Simulation summary

CoCd₂O₃ (Cc); DFT-r2SCAN (remark: not the ground state); average distance from the Co site to its 4 nearest neighbors 1.961 Å
CoV2O6 (C2/m); DFT-PBEsol; average distance from the Co site to its 4 nearest neighbors 1.990 Å